Simulation summary

Bi3IrO7 (space group Cmcm) was studied in r²SCAN, with independent particles, where its optical constant k of the film at 365 nm equals 0.76 and its film n at 365 nm equals 2.55.
LiIn3AlGeSb3 (space group P1) was studied in r²SCAN with the gap of HSE06, with independent particles, where its optical constant k of the film at 365 nm equals 2.31 and its film n at 365 nm equals 3.99.
tetragonal magnesium silver antimonide (Mg5Ag2Sb4) (space group P-42m, No. 111) was studied in r²SCAN with the gap of HSE06, with independent particles, where its optical constant k of the film at 365 nm equals 2.65 and its film n at 365 nm equals 4.51.
Within r²SCAN with the gap of HSE06, with independent particles, triclinic Rh3Ir5Sb8Se6S2 (space group P1, No. 1) is found to have an optical constant k of the film at 365 nm of 2.33 and a film n at 365 nm of 4.08.
Within r²SCAN, with independent particles, hexagonal BaMg3Ag2 intermetallic (space group P6/mmm, No. 191) is found to have an optical constant k of the film at 365 nm of 2.32 and a film n at 365 nm of 0.87.
Within r²SCAN, with independent particles, trigonal lithium silver antimonide (Li5Ag4Sb3) (space group P3m1, No. 156) is found to have an optical constant k of the film at 365 nm of 2.96 and a film n at 365 nm of 3.68.
tetragonal hafnium platinum indium arsenide (Hf2Pt2InAs) (space group I-42d, No. 122) was studied in r²SCAN with the gap of HSE06, with independent particles, where its optical constant k of the film at 365 nm equals 2.62 and its film n at 365 nm equals 3.71.
Within r²SCAN+U, with independent particles, tetragonal titanium niobium oxide (Ti2Nb7O9) (space group P4/mmm, No. 123) is found to have an optical constant k of the film at 365 nm of 2.28 and a film n at 365 nm of 1.91.
YTaPt2Sn2 (space group I-42d) was studied in r²SCAN with the gap of HSE06, with independent particles, where its optical constant k of the film at 365 nm equals 2.78 and its film n at 365 nm equals 3.19.
FeIr3O6 (space group R3) was studied in r²SCAN+U with the gap of HSE06, with independent particles, where its optical constant k of the film at 365 nm equals 1.52 and its film n at 365 nm equals 3.19.
Within r²SCAN, with independent particles, TiWP2 (space group P-6m2) is found to have an optical constant k of the film at 365 nm of 2.43 and a film n at 365 nm of 2.73.
Zr2Os3Sb2 (space group R3m) was studied in r²SCAN with the gap of HSE06, with independent particles, where its optical constant k of the film at 365 nm equals 3.00 and its film n at 365 nm equals 4.13.
Within r²SCAN, with independent particles, tetragonal strontium iron silicide (SrFe2Si2) (space group I4/mmm, No. 139) is found to have an optical constant k of the film at 365 nm of 2.30 and a film n at 365 nm of 2.31.
YCu2O4 (space group I41/a) was studied in r²SCAN+U with the gap of HSE06, with independent particles, where its optical constant k of the film at 365 nm equals 0.77 and its film n at 365 nm equals 2.91.
orthorhombic molybdenum tetraboride (space group Immm, No. 71) was studied in r²SCAN, with independent particles, where its optical constant k of the film at 365 nm equals 2.32 and its film n at 365 nm equals 3.61.
Within r²SCAN, with independent particles, rhombohedral rhenium carbide (Re2C) (space group R3m, No. 160) is found to have an optical constant k of the film at 365 nm of 2.53 and a film n at 365 nm of 3.30.
Within r²SCAN, with independent particles, monoclinic strontium palladium antimonide (Sr2Pd9Sb3) (space group C2/c, No. 15) is found to have an optical constant k of the film at 365 nm of 2.14 and a film n at 365 nm of 1.83.
Within r²SCAN, with independent particles, Sc4Zr2Tc3Al3 (space group P-3m1) is found to have an optical constant k of the film at 365 nm of 3.28 and a film n at 365 nm of 3.27.
hexagonal ZrRuRhAl intermetallic (space group P63mc, No. 186) was studied in r²SCAN, with independent particles, where its optical constant k of the film at 365 nm equals 2.72 and its film n at 365 nm equals 2.75.
Within r²SCAN+rVV10 with the gap of HSE06, with independent particles, orthorhombic RuSbAs (space group Pmn21, No. 31) is found to have an optical constant k of the film at 365 nm of 2.29 and a film n at 365 nm of 4.92.
tetragonal lithium copper zinc germanide (Li3CuZn2Ge2) (space group P-4m2, No. 115) was studied in r²SCAN, with independent particles, where its optical constant k of the film at 365 nm equals 3.80 and its film n at 365 nm equals 2.34.
Within r²SCAN, with independent particles, tetragonal Ru3OsGa4Al4 intermetallic (space group P4mm, No. 99) is found to have an optical constant k of the film at 365 nm of 2.48 and a film n at 365 nm of 4.04.
Sc2Ru3In (space group P-3m1) was studied in r²SCAN, with independent particles, where its optical constant k of the film at 365 nm equals 2.40 and its film n at 365 nm equals 3.40.
CuMg9O10 (space group C2/m) was studied in r²SCAN+U with the gap of HSE06, with independent particles, where its optical constant k of the film at 365 nm equals 0.00 and its film n at 365 nm equals 1.81.
Within r²SCAN, with independent particles, cubic Sc3Os4In intermetallic (space group Im-3m, No. 229) is found to have an optical constant k of the film at 365 nm of 2.66 and a film n at 365 nm of 3.50.
Within r²SCAN with the gap of HSE06, with independent particles, hexagonal antimony arsenide (space group P63mc, No. 186) is found to have an optical constant k of the film at 365 nm of 1.48 and a film n at 365 nm of 3.85.
NaLaAl4Si4 (space group P2/m) was studied in r²SCAN, with independent particles, where its optical constant k of the film at 365 nm equals 3.05 and its film n at 365 nm equals 3.26.
Within r²SCAN, with independent particles, orthorhombic ordered W0.75Mo0.25AlB (space group Pmm2, No. 25) is found to have an optical constant k of the film at 365 nm of 2.44 and a film n at 365 nm of 4.05.
HfTiO4 (space group P21/c) was studied in r²SCAN with the gap of HSE06, with independent particles, where its optical constant k of the film at 365 nm equals 0.00 and its film n at 365 nm equals 2.48.
2H-molybdenum(IV) selenide (space group P63/mmc, No. 194) was studied in r²SCAN+rVV10 with the gap of HSE06, with independent particles, where its optical constant k of the film at 365 nm equals 2.25 and its film n at 365 nm equals 3.63.
Within r²SCAN with the gap of HSE06, with independent particles, TaVIr2Si2 (space group P-4m2) is found to have an optical constant k of the film at 365 nm of 2.60 and a film n at 365 nm of 3.71.
Within r²SCAN with the gap of HSE06, with independent particles, tetragonal ordered Ga0.5Al0.5Sb (space group I-42d, No. 122) is found to have an optical constant k of the film at 365 nm of 1.59 and a film n at 365 nm of 4.09.